amorphous InGaZnO₄ with a low mass density of 5.53 g cm⁻³, In atom (bonded to 5 O at 2.05 to 2.59 Å), non-defective cell, melt-quench realization 7; DFT (r2SCAN) (remark: such values missed their lab check, which had only other elements; a learned potential made the glass); ¹¹⁵In nuclear quadrupole coupling constant (C_Q) -227 MHz; electric-field-gradient (EFG) asymmetry η 0.71